Computed values

Task: estimate the r²SCAN result for a Se atom occupying an O lattice site in ZrHfO4 [P2_1] (ordered alloy, Wyckoff position 2a, neighbors: 2 Zr + 1 Hf + 1 O, mean distance 2.21 Å) (remark: this charge state isn't settled).
Answer: Bader charge of the Se atom in charge state -1 -1.03 e